Calculated properties

Within r2SCAN+rVV10, the etch step CCl4(g) → CCl3 (on 4 Cu) + Cl (on 4 Cu), where the CCl3 is held only through its Cl, with no bond from its C to the surface (CCl4 breaking its C-Cl bond) on (100)-oriented copper with a clean surface (simulation cell with a 1.01 nm² cross-section parallel to the surface) (remark: not checked against measurements; a far lower form of the product probably exists) is found to have an E(product) − E(separated reactants) of -2.17 eV.
the reaction cyclo[CH2CHCHCHCHCH]* → C6H6* + H* on Si-terminated hexagonal MoSi2(10-11) was studied in r2SCAN+rVV10//rev-vdW-DF2 (remark: not checked against measurements), where its reaction energy for separately adsorbed reactants and products equals -0.26 eV.